DFT results

Formula & Space group & Theory & Density of states within about 0.2 eV of the Fermi level [states/eV per atom] \\
\hline
SrAl2 & I41/amd & r²SCAN+SOC & 0.594 \\